At the PBEsol level, O substituting for N (next to 3 Ge) in Ge5SiN8 (space group I-4) (1 in 16) (remark: doubtful) shows a net spin magnetization integrated over the cell of 0.110 Bohr magnetons and a maximum site-projected spin moment of 0.013 Bohr magnetons.